First-principles data

Calculations on GaTeS in P21/c with hybrid DFT (HSE06) yield a calculated minimum direct energy gap of 0.852 eV. With DFT (PBEsol), we obtain for Tl3AgH4 in Imm2 (remark: without LO-TO splitting) a highest Γ-point phonon frequency of 1211 cm⁻¹. Calculations on Mn5Ni7 in Cmmm with MACE-MPA-0 (machine-learned potential) yield a min. optical phonon freq. at Γ (imag. as negative) of 90.86 cm⁻¹. With DFT (PBEsol), we obtain for W2Ru5Ir in Amm2 a min. optical phonon freq. at Γ (imag. as negative) of 105.4 cm⁻¹. With WC, we obtain for MoMnIr2 in P4/mmm a density of states within about 0.2 eV of the Fermi energy of 0.576 states/eV per atom, an average v_F of 5.144 10⁵ m/s, a spin polarization near the Fermi level of -13.26 % and a maximum local spin moment of 1.689 μ_B. With TASK, we obtain for GaSe2 in P1 (+2.4% uniaxial strain along [100], other dimensions held) a calculated VBM–CBM gap of 1.48 eV. With DFT (r2SCAN), we obtain for HfTiAg3 in P4mm a magnetic moment of 0.10 Bohr magnetons per atom. Calculations on Sb2SSe2 in P-3m1 with r2SCAN+D3(BJ) (remark: doubtful: the gap is so narrow that the bands may be inverted) yield an orientationally averaged effective hole mass (harmonic average) of 0.208 mₑ.